Simulation summary

crystal & symmetry & system & functional & result \\
\hline
Au₂Ga₅ & - & thin film exposing the (001) face, about 10 Å thick, orientation given in the ordered crystal's axes, with mercury in place of the outermost gold & HSE06 hybrid DFT & density of states within about 0.2 eV of the Fermi level 0.295 states/eV per atom \\
Au₅Cu₄ & I4/mmm, tetragonal & - & DFT (PBEsol) & density of states within about 0.2 eV of the Fermi level 0.276 states/eV per atom \\
(100)-oriented IrV₈ surface & I4/mmm, tetragonal & film 17.8 angstroms in thickness & r2SCAN+SOC & density of states within about 0.2 eV of the Fermi level 1.082 states/eV per atom \\
(11-20)-oriented Hf₂N₄NbTi surface & R3m, rhombohedral & film 7.8 angstroms in thickness & HISS & density of states within about 0.2 eV of the Fermi level 0.318 states/eV per atom \\
HfSe₂TaTe₂ & P2/m, monoclinic & two-dimensional (2D) nanosheet, layer number N = 1 & DFT-LDA & density of states within about 0.2 eV of the Fermi level 0.484 states/eV per atom \\
Au3In5Sn & Imm2 & - & r2SCAN+SOC & density of states within about 0.2 eV of the Fermi level 0.321 states/eV per atom \\
Fe5Pt4Pd & P4/mmm & (110) surface, 5.7 Å film & r2SCAN meta-GGA & density of states within about 0.2 eV of the Fermi level 0.720 states/eV per atom; spin polarisation near the Fermi level -62.88 %; largest spin moment on one atom 3.512 μB \\
AlNbRu₂ & P4/mmm, tetragonal & - & DFT-LDA & density of states within about 0.2 eV of the Fermi level 0.332 states/eV per atom; mean Fermi velocity 4.311 10⁵ m/s \\
CFe₂Ge₂LaY & Cm, monoclinic & - & HSE06 hybrid DFT & density of states within about 0.2 eV of the Fermi level 0.324 states/eV per atom \\
(110)-oriented IrMgSc₂ surface & P4/mmm, tetragonal & film 13.2 angstroms in thickness & HSE03 & density of states within about 0.2 eV of the Fermi level 0.525 states/eV per atom \\
(11-20)-oriented BiCHf₂ surface & P6₃/mmc, hexagonal & film 3.4 angstroms in thickness & DFT (PBEsol) & density of states within about 0.2 eV of the Fermi level 0.394 states/eV per atom \\
La₃Mg₃PdPt₂ & P-62m, hexagonal & - & HSEsol & density of states within about 0.2 eV of the Fermi level 0.615 states/eV per atom \\
Sc3CoCu2 & Cmmm & (010) surface, 13.4 Å film & r2SCAN meta-GGA & density of states within about 0.2 eV of the Fermi level 0.607 states/eV per atom; spin polarisation near the Fermi level 7.11 % \\
Ir₅MoV₄ & P4/mmm, tetragonal & - & MS-B86bl & density of states within about 0.2 eV of the Fermi level 0.948 states/eV per atom \\
(11-20)-oriented AlBiS₂ surface & R-3m, rhombohedral & film 8.7 angstroms in thickness & rev-vdW-DF2 & density of states within about 0.2 eV of the Fermi level 0.234 states/eV per atom \\
(11-20)-oriented AsPd₂Te surface & P-6m2, hexagonal & film 7.9 angstroms in thickness & r2SCAN+SOC & density of states within about 0.2 eV of the Fermi level 0.479 states/eV per atom \\